We ran r2SCAN+rVV10 on In35.3Si3.9O60.8 glass (remark: a learned potential made the glass) and found that its ρ is 6.469 g/cc, its Young's modulus is 102 GPa, its avg. CN of cations is 5.45, its avg. bond length is 2.120 angstrom and its formation energy is -1.91 eV/atom.
We ran r2SCAN with HSE06's shift on amorphous Ga29Sb18Se29S24 (remark: a learned potential made the glass) and found that its real part of the refractive index at 1550 nm is 2.957.
We ran r2SCAN with HSE06's shift on amorphous Zn33Si30In29Hf8 oxide (remark: a learned potential made the glass) and found that its computed Eg (Tauc) is 3.40 eV and its real part of the refractive index at 633 nm is 1.863.
When GeSeS glass (atomic ratio Ge:Se:S = 37:26:37) is calculated with r2SCAN with HSE06's shift (remark: a learned potential made the glass), the real part of the refractive index at 1550 nm is 2.435.
We ran r2SCAN with HSE06's shift on Zr28.3Ba7.5O64.2 glass (remark: a learned potential made the glass) and found that its computed Eg (Tauc) is 5.17 eV and its real part of the refractive index at 633 nm is 2.068.
When amorphous Ta38Hf32Zr30 oxide is calculated with r2SCAN+rVV10 (remark: a learned potential made the glass), the ρ is 7.785 g/cc, the Young's modulus is 128 GPa, the avg. CN of cations is 6.28, the avg. bond length is 2.072 angstrom and the formation energy is -3.42 eV/atom.
When Hf18.2Al7.1Nb5.4Si3O66.4 glass is calculated with r2SCAN with HSE06's shift (remark: a learned potential made the glass), the computed Eg (Tauc) is 4.47 eV and the real part of the refractive index at 633 nm is 1.994.
When amorphous Y41Si22Lu21Hf16 oxide is calculated with r2SCAN+rVV10 (remark: a learned potential made the glass), the ρ is 6.132 g/cc, the Young's modulus is 108 GPa, the avg. CN of cations is 5.77, the avg. bond length is 2.151 angstrom and the formation energy is -3.62 eV/atom.
When Ti19.7Ge12Hf1.7O66.7 glass is calculated with r2SCAN+rVV10 (remark: a learned potential made the glass), the ρ is 4.165 g/cc, the Young's modulus is 89.6 GPa, the avg. CN of cations is 5.05, the avg. bond length is 1.889 angstrom and the formation energy is -2.74 eV/atom.
When Zr17.4Ta13.7O68.9 glass is calculated with r2SCAN with HSE06's shift (remark: a learned potential made the glass), the computed Eg (Tauc) is 4.74 eV and the real part of the refractive index at 633 nm is 2.167.
When Sn17.9In11.3Al7.3O63.6 glass is calculated with r2SCAN with HSE06's shift (remark: a learned potential made the glass), the real part of the refractive index at 633 nm is 2.013.
We ran r2SCAN+rVV10 on Si28Ge5.3O66.7 glass (remark: a learned potential made the glass) and found that its ρ is 2.549 g/cc, its Young's modulus is 63.6 GPa, its avg. CN of cations is 4.02, its avg. bond length is 1.643 angstrom and its formation energy is -2.76 eV/atom.
We ran r2SCAN with HSE06's shift on Hf17.7Si8.3Y6.6La2.1O65.2 glass (remark: a learned potential made the glass) and found that its computed Eg (Tauc) is 5.69 eV and its real part of the refractive index at 633 nm is 1.947.
When Hf–Si–La–O–N glass (21.1 at.% Hf, 13.7 at.% Si, 4.3 at.% La, 30.4 at.% O and 30.4 at.% N) is calculated with r²SCAN (remark: a learned potential made the glass), the static relative permittivity εr is 18.2.
When Nb19Ti6.1Al3.4Si2.2O69.3 glass is calculated with r2SCAN with HSE06's shift (remark: a learned potential made the glass), the computed Eg (Tauc) is 4.07 eV and the real part of the refractive index at 633 nm is 2.150.
We ran r2SCAN with HSE06's shift on glassy Te-Sb-Si (39 at.% Sb and 21 at.% Si, balance Te) (remark: a learned potential made the glass; this method failed a lab check: Tauc gap, between like materials) and found that its computed Eg (Tauc) is 0.700 eV.
When GeTeS glass (atomic ratio Ge:Te:S = 29:7:64) is calculated with r²SCAN (remark: a learned potential made the glass), the static relative permittivity εr is 6.63.
We ran r2SCAN with HSE06's shift on GeTe glass (atomic ratio Ge:Te = 21:79) (remark: a learned potential made the glass; this method failed a lab check: Tauc gap, between like materials) and found that its computed Eg (Tauc) is 0.596 eV.
When Si–Al–O–N glass (31.3 at.% Si, 7.8 at.% Al, 34.1 at.% O and 26.8 at.% N) is calculated with r2SCAN with HSE06's shift (remark: a learned potential made the glass), the computed Eg (Tauc) is 5.24 eV and the real part of the refractive index at 633 nm is 1.767.
We ran r2SCAN+rVV10 on Al–Hf–Si–O–N glass (14.4 at.% Al, 14 at.% Hf, 10.5 at.% Si, 42.8 at.% O and 18.4 at.% N) (remark: a learned potential made the glass) and found that its ρ is 5.709 g/cc, its Young's modulus is 148 GPa, its avg. CN of cations is 4.83, its avg. bond length is 1.921 angstrom and its formation energy is -2.69 eV/atom.
When Hf26.3Al5.1Zr2.7O65.8 glass is calculated with r²SCAN (remark: a learned potential made the glass), the static relative permittivity εr is 18.8.
When Si–Al–O–N glass (28.4 at.% Si, 8.5 at.% Al, 50.5 at.% O and 12.6 at.% N) is calculated with r2SCAN+rVV10 (remark: a learned potential made the glass), the ρ is 2.576 g/cc, the Young's modulus is 110 GPa, the avg. CN of cations is 4.06, the avg. bond length is 1.686 angstrom and the formation energy is -2.55 eV/atom.
When GeSiSbTe glass (atomic ratio Ge:Si:Sb:Te = 6:36:6:52) is calculated with r²SCAN (remark: a learned potential made the glass), the static relative permittivity εr is 15.5.
When Zn16.2In8.7Sn8.7Al7.9O58.5 glass is calculated with r2SCAN+rVV10 (remark: a learned potential made the glass), the ρ is 5.710 g/cc, the Young's modulus is 114 GPa, the avg. CN of cations is 4.97, the avg. bond length is 2.018 angstrom and the formation energy is -1.98 eV/atom.
We ran r²SCAN on Si–Ca–O–N glass (33.9 at.% Si, 4.2 at.% Ca, 41.5 at.% O and 20.4 at.% N) (remark: a learned potential made the glass) and found that its static relative permittivity εr is 6.50.
When Pb19Hf7.9Ge6.7Te6O60.3 glass is calculated with r2SCAN+rVV10 (remark: a learned potential made the glass), the ρ is 7.427 g/cc, the Young's modulus is 42.9 GPa, the avg. CN of cations is 4.82, the avg. bond length is 2.194 angstrom and the formation energy is -1.94 eV/atom.
When Si23P7.5Al1.9O67.6 glass is calculated with r2SCAN+rVV10 (remark: a learned potential made the glass), the ρ is 2.299 g/cc, the Young's modulus is 58.2 GPa, the avg. CN of cations is 4.02, the avg. bond length is 1.612 angstrom and the formation energy is -2.79 eV/atom.
When amorphous Si53Mg25La22 oxynitride with 27% N is calculated with r2SCAN+rVV10 (remark: a learned potential made the glass), the ρ is 3.881 g/cc, the Young's modulus is 114 GPa, the avg. CN of cations is 4.89, the avg. bond length is 2.046 angstrom and the formation energy is -2.65 eV/atom.
We ran r2SCAN with HSE06's shift on Nb15.9La14.9Si2.3O66.8 glass (remark: a learned potential made the glass) and found that its computed Eg (Tauc) is 4.70 eV and its real part of the refractive index at 633 nm is 2.051.
We ran r2SCAN+rVV10 on Ta21.4Sc4.6Zr4.6O69.5 glass (remark: a learned potential made the glass) and found that its ρ is 7.032 g/cc, its Young's modulus is 108 GPa, its avg. CN of cations is 5.96, its avg. bond length is 2.023 angstrom and its formation energy is -3.21 eV/atom.
When Si27B4.3Zn4.3O64.5 glass is calculated with r2SCAN+rVV10 (remark: a learned potential made the glass), the ρ is 2.385 g/cc, the Young's modulus is 53.1 GPa, the avg. CN of cations is 3.85, the avg. bond length is 1.632 angstrom and the formation energy is -2.79 eV/atom.
We ran r2SCAN+rVV10 on In17.5Ge8.7Sn6.5Zn5.3O62 glass (remark: a learned potential made the glass) and found that its ρ is 6.155 g/cc, its Young's modulus is 101 GPa, its avg. CN of cations is 5.30, its avg. bond length is 2.051 angstrom and its formation energy is -1.75 eV/atom.